First-principles data

* zirconium(I) chloride, neutral chlorine-site vacancy in a sheet, 36 atoms per supercell: r2SCAN+SOC density of states within about 0.4 eV of the Fermi level 0.481 states/eV per atom
* CuHfPd$_2$ (P4/mmm), neutral copper-site vacancy, 32 atoms per supercell: r2SCAN+SOC density of states within about 0.4 eV of the Fermi level 0.310 states/eV per atom
* Mo$_3$P$_7$Ta$_2$W$_2$ (P3m1): r²SCAN (remark: doubtful) density of states within about 0.4 eV of the Fermi level 0.342 states/eV per atom
* B$_2$HfNi$_2$ (I4/mmm): GGA-PBEsol density of states within about 0.4 eV of the Fermi level 0.539 states/eV per atom